According to LAK on r2SCAN geometries, InAlP2 (P-4m2) with Zn on 6.25% of the Al sites (6.8×10²⁰ cm⁻³) (ordered alloy, periodic array of neutral dopants, at the undoped r2SCAN lattice, no spin-orbit coupling) (remark: the same calculation in HSE06 missed its lab check) has a hole optical effective mass along c from the rigid bands of the pristine host at equal carrier density of 0.775 m₀ and a Drude optical mass transverse to c for the rigid valence bands of the undoped host with the same number of holes of 0.668 m₀.
According to r2SCAN+rVV10, the band of the O-H stretch of weakly hydrogen-bonded OH bonded to Si (the lower in wavenumber of 2 such; one mode per cell) at the reacting site after the step La-O-H* + HfCl4 → La-O-HfCl3* + HCl (earlier: LaCp3 binds at O-H and loses Cp as CpH, then H2O replaces the grafted group's Cp with OH, releasing CpH (twice)) on (101)-oriented alpha-cristobalite SiO₂ with 4.9 Q3 Si-OH surface sites per nm² (computational cell 1.6 nm² in area) (remark: the product may have lower forms) has a mean bond distance of the stretching bonds of 0.968 Å, a longitudinal Cartesian force constant between the bonded atoms of 46.4 eV/Å² and a HB length (H...Cl) of 2.36 Å.